Simulation summary

When Fe3Ga2 in R-3m is calculated with PET-OMat-S (machine-learned potential), the formation energy per atom is -0.1 eV per atom.